First-principles data

an N dangling bond (backed by three Ga) with added F near the interface of SiO2 on the polar faces of GaN, 1.1 Å into the GaN from interface 2, the N face, (000-1), of GaN against SiO2
functional: hybrid DFT (HSE06)
remark: one site in one model; this method missed its lab check
Fermi contact coupling of 17O at the atom carrying the most spin, charge state +1: -47.7 MHz

O interstitial near the interfaces of HfO₂ on SiO₂ on Si(001), 0.9 Å into the amorphous HfO2 from interface 2, the first interface of SiO2 with HfO2, bonded to 1 Hf + 1 O + 1 Si at charge 0, bonded to 1 Hf + 2 Si at charge -2
functional: hybrid DFT (HSE06)
remark: one site in one model; the defect moves or rebonds away from this site; its depth differs with its charge; this method missed its lab check
Fermi contact coupling of 17O at the atom carrying the most spin, charge state -1: -62.4 MHz

interstitial O near the interface of amorphous HfO2 on amorphous SiO2, 4.0 Å into the amorphous SiO2 from interface 1, bonded to 2 O at charge +2, bonded to 3 Hf at charge -2
functional: hybrid DFT (HSE06)
remark: one site in one model; its depth differs with its charge; this method missed its lab check
Fermi contact coupling of 17O at the atom carrying the most spin, charge state +1: -50.5 MHz

Ga_Hf near the a-HfO₂/a-In₃GaZn₂O₈ interface, d = 5.8 Å from interface 1 into a-HfO₂, local coordination 6 × O
functional: hybrid DFT (HSE06)
remark: one site in one model; this method missed its lab check
Fermi contact coupling of 17O at the atom carrying the most spin, charge state 0: -32.4 MHz

oxygen interstitial (O_i) in the vicinity of the bixbyite In₂O₃(001)–amorphous Al₂O₃ interface, 0.0 Å into the amorphous Al2O3 from interface 2, bonded to 1 Al + 1 In + 1 O at charge +2, bonded to 4 In at charge -2
functional: hybrid DFT (HSE06)
remark: one site in one model; this method missed its lab check
Fermi contact coupling of 17O at the atom carrying the most spin, charge state +1: -59.3 MHz

O interstitial close to the Si(111)/SiO₂ interface, in a-SiO₂, 2.9 Å from interface 1, nearest neighbours 1 O + 1 Si (q = 0) and 2 Si (q = -2)
functional: hybrid DFT (HSE06)
remark: one site in one model; this method missed its lab check
Fermi contact coupling of 17O at the atom carrying the most spin, charge state -1: -43.6 MHz

Si on Hf's site near the interface of amorphous HfO2 on amorphous InGaZn4O7, 2.5 Å into the amorphous HfO2 from interface 1, at a site bonded to 7 O
functional: hybrid DFT (HSE06)
remark: one site in one model; this method missed its lab check
Fermi contact coupling of 17O at the atom carrying the most spin, charge state +1: -54.9 MHz

oxygen interstitial close to the amorphous Al₂O₃/amorphous InGaZn₄O₇ interface, distance to interface 1 = 5.7 Å, in a-InGaZn₄O₇, local coordination 1 Ga + 2 Zn at q = +1, 3 Ga at q = -2
functional: hybrid DFT (HSE06)
remark: one site in one model; the defect moves or rebonds away from this site; this method missed its lab check
Fermi contact coupling of 17O at the atom carrying the most spin, charge state +1: -48.4 MHz